Calculated properties

- atomic N adsorbed on Ru(10-15): rev-vdW-DF2 (remark: this method missed its lab check) reaction energy of formation from gaseous NH₃ and gaseous H₂ -0.30 eV
- cyclo-C(CHCH₃)CHCHCHCHCH adsorption structure on Mo(111): r2SCAN+rVV10//rev-vdW-DF2 (remark: the same calculation in rev-vdW-DF2 missed its lab check) reaction energy of formation from gaseous CH₄ and gaseous H₂ 6.26 eV